Crystal; Space group; Method; Result
Na2MnInS4; P2/m; r²SCAN; cell volume per atom 19.8 Å³ per atom
Y2V3O9; P21; r²SCAN+U; "dE_g/dP -16.7 meV/GPa; theoretical band gap volume deformation potential 2.71 eV; theoretical volume deformation potential of the minimum direct band gap 2.85 eV; d(log moment)/d(log volume) 0.35; B 162 GPa"
La5Ir2Au; I4/mcm; r²SCAN; "La 5d orbital occupancy per atom 2.2; centre of gravity of the occupied La 5d states with respect to the Fermi energy -2.06 eV; La 4f orbital occupancy per atom 0.2; centre of gravity of the occupied La 4f states with respect to the Fermi energy -1.91 eV; Ir 5d orbital occupancy per atom 7.9; centre of gravity of the occupied Ir 5d states with respect to the Fermi energy -2.73 eV"
CaSnB12; Fm-3m; r²SCAN; "density of states effective mass for electrons 0.68 mₑ; NC (300 K) 1.4e+19 per cm³; splitting between the lowest and second-lowest conduction bands 1.12 eV; effective mass of a hole (m*h) 0.32 mₑ; hole DOS mass mdh 1.1 mₑ; 300 K effective density of valence-band states NV 3e+19 per cm³"
TeSe4; Cc; r²SCAN+rVV10; "hole DOS mass mdh 3.0 mₑ; 300 K effective density of valence-band states NV 1.3e+20 per cm³; energy separation ΔE to the next valence band 0.35 eV"
Ba2MgAl2As4; C2/m; r²SCAN+rVV10; "density of states effective mass for electrons 0.54 mₑ; NC (300 K) 9.9e+18 per cm³; splitting between the lowest and second-lowest conduction bands 0.83 eV; effective mass of a hole (m*h) 0.61 mₑ; hole DOS mass mdh 2.8 mₑ; 300 K effective density of valence-band states NV 1.2e+20 per cm³"
BaAsSe3; P21/c; r²SCAN+SOC; r2SCAN+SOC band gap 1.83 eV
NiIrF6; P-31c; r²SCAN+U; magnetization M 0.38 μB/atom